Computed values

YSc4In3N8 (C2/m), C substituting for N (next to 2 In, 2 Sc and 2 Y), 1 in 16 by HSE06 (remark: doubtful: the run may have ended in a false, metastable or unconverged electronic or spin state) -> calculated largest gap near E$_F$ 0.749 eV, calculated HOMO-LUMO gap 0.000 eV, largest on-site spin moment 0.469 μB
SiSn (P4322) by HSE06 -> calculated energy band gap 0.57 eV
tetragonal Ti$_3$Co$_2$ (110) (#123), 8.3-Å-thick slab by GGA-PBEsol -> surface energy 1.97 J/m^2
Nb₂SSeTe₂ (No. 156), neutral Se_Te center (site 1 of 2), cell size N_atoms = 24 by rev-vdW-DF2 (remark: doubtful: the cells may differ in a second way, such as a distortion that only some of them made, so their differences needn't come from the stated change) -> near-Fermi-level density of states (DOS, window half-width ≈ 0.4 eV) 0.691 states/eV per atom
triclinic In$_6$GaPAs$_6$ (#1) by r²SCAN -> a 4.257 Å, cell parameter along the b axis 4.257 Å, c 24.49 Å
rhombohedral Ni$_2$ZrSnO$_6$ (#146), neutral tin vacancy, calculated in a cell of 40 atoms by r²SCAN+rVV10 (remark: not the ground state) -> net magnetic moment of the simulation cell (spin only) 12 μB, largest on-site spin moment 1.635 μB
InAl2As3 (Pmn21), (100) surface, 12.3 Å film by HSE06 -> electron affinity (EA) 3.90 eV
trigonal CsRbCdHgSb$_2$ (#156), indium-for-mercury substitution, sublattice concentration 1/4 by r²SCAN -> a 4.891 Å, c 11.45 Å, average of the 3 shortest interatomic distances from the doping site 2.873 Å, relative change in mean atomic volume 1.117 %
PdAgZnIn (F-43m) by GGA-PBEsol -> ΔH$_f$ -0.27 eV per atom
tetragonal ordered Ta$_{0.5}$Nb$_{0.5}$Zn (#99) by r²SCAN -> V/N 16.6 A^3/atom
tetragonal ordered AlP$_{0.5}$As$_{0.5}$ (#122) by HSE06 -> calculated energy band gap 2.17 eV
V4W3 (I4/mmm) by HISS -> near-Fermi-level density of states (DOS, window half-width ≈ 0.4 eV) 0.821 states/eV per atom
YPtSi (Pnma) by SOGGA -> near-Fermi-level density of states (DOS, window half-width ≈ 0.4 eV) 0.412 states/eV per atom
ScPd2In2 (P-3m1), (0001) surface, 10.9 Å film by r²SCAN -> work function 4.07 eV
monoclinic Ir$_3$Zn$_7$ (100) (#12), 13.3-Å-thick slab by BEEF-vdW -> work function 4.97 eV
orthorhombic YRhPt (#74), neutral yttrium vacancy, 36-atom simulation cell, with respect to the elemental phases by BEEF-vdW (remark: doubtful: it includes the strain energy of another functional's geometry) -> formation energy 2.10 eV